a-InGaZnO4 (cooling rate 270 K/ps), O atom (bonded to 2 Ga and 1 Zn; 2.99 Å from the defect) at an O vacancy holding one H (charge -1; as H on metal; the missing O was bonded to 1 In and 3 Zn; nearest metals In at 1.6 Å, In at 1.8 Å, Zn at 2.0 Å, Zn at 3.6 Å and In at 3.9 Å); HSE06 on r2SCAN geometries (remark: such values missed their lab check; a learned potential made the glass; metals trap two of the electrons, and in HSE06 such forms are almost never as stable as charge +1; includes a lasting rearrangement of the glass); C_Q (e²qQ/h) of ¹⁷O: -3.21 MHz